DFT results

CaScNi2Ge2 in P-3m1 was studied in DFT-r2SCAN, where its resistivity times mean free path along worst axis equals 27.1 ×10⁻¹⁶ Ω m².
Within DFT-r2SCAN, Ta5SnB2 in I4/mcm is found to have a resistivity times mean free path along worst axis of 21.6 ×10⁻¹⁶ Ω m².
Within DFT-r2SCAN, OsAlBiO6 in P312 is found to have a resistivity times mean free path along worst axis of 89.0 ×10⁻¹⁶ Ω m².
AlFe6Si5 in Immm was studied in DFT-r2SCAN, where its resistivity times mean free path along worst axis equals 19.9 ×10⁻¹⁶ Ω m².
Ce3Ni13B2 in P6/mmm was studied in DFT-r2SCAN, where its resistivity times mean free path along worst axis equals 25.0 ×10⁻¹⁶ Ω m² and its spin polarisation of current equals -22 %.
Within DFT-r2SCAN, Pd6Sc2B in P4/mmm is found to have a resistivity times mean free path along worst axis of 44.0 ×10⁻¹⁶ Ω m².
Within DFT-r2SCAN, InAg2Sr2 in P4/mbm is found to have a resistivity times mean free path along worst axis of 18.5 ×10⁻¹⁶ Ω m².
Ti3Mn4Si4 in Immm was studied in DFT-r2SCAN, where its resistivity times mean free path along worst axis equals 44.6 ×10⁻¹⁶ Ω m².
Rh9Sr2B6 in P6/mmm was studied in DFT-r2SCAN, where its resistivity times mean free path along worst axis equals 24.8 ×10⁻¹⁶ Ω m².
Within DFT-r2SCAN, CaGaAs in Cmcm is found to have a resistivity times mean free path along worst axis of 428 ×10⁻¹⁶ Ω m².
Within DFT-r2SCAN, Np2PdNaSe4 in Cmcm is found to have a resistivity times mean free path along worst axis of 249 ×10⁻¹⁶ Ω m² and a spin polarisation of current of 52 %.
LaPtAu4 in R3m was studied in DFT-r2SCAN, where its resistivity times mean free path along worst axis equals 20.9 ×10⁻¹⁶ Ω m².
Sr2Ge2Bi in Cmmm was studied in r²SCAN+rVV10, where its resistivity times mean free path along worst axis equals 31.5 ×10⁻¹⁶ Ω m².
Within DFT-r2SCAN, SnGaBa in P-6m2 is found to have a resistivity times mean free path along worst axis of 49.2 ×10⁻¹⁶ Ω m².
Within r²SCAN+rVV10, Bi3Pd2Sr in C2/m is found to have a resistivity times mean free path along worst axis of 45.5 ×10⁻¹⁶ Ω m².
AuLa5 in Cm was studied in DFT-r2SCAN, where its resistivity times mean free path along worst axis equals 28.9 ×10⁻¹⁶ Ω m² and its spin polarisation of current equals 0.0 %.
Within DFT-r2SCAN, Sn3MgY in Pbcm is found to have a resistivity times mean free path along worst axis of 27.9 ×10⁻¹⁶ Ω m².
Within DFT-r2SCAN, In4IrSr in Pmma is found to have a resistivity times mean free path along worst axis of 44.4 ×10⁻¹⁶ Ω m².
Within DFT-r2SCAN, Pa4VO10 in R-3m is found to have a resistivity times mean free path along worst axis of 179 ×10⁻¹⁶ Ω m² and a spin polarisation of current of 2 %.
Within r²SCAN+rVV10, AgTa4S8 in Pm is found to have a resistivity times mean free path along worst axis of 692 ×10⁻¹⁶ Ω m².
Pt3Te2 in C2/c was studied in DFT-r2SCAN, where its resistivity times mean free path along worst axis equals 25.0 ×10⁻¹⁶ Ω m².
Mg4La3Ge4 in Immm was studied in DFT-r2SCAN, where its resistivity times mean free path along worst axis equals 119 ×10⁻¹⁶ Ω m² and its spin polarisation of current equals 59 %.
Within DFT-r2SCAN, NiMnScGe2 in I-4m2 is found to have a resistivity times mean free path along worst axis of 37.1 ×10⁻¹⁶ Ω m².
Within DFT-r2SCAN, Ca2YZn2 in P4/mbm is found to have a resistivity times mean free path along worst axis of 26.8 ×10⁻¹⁶ Ω m².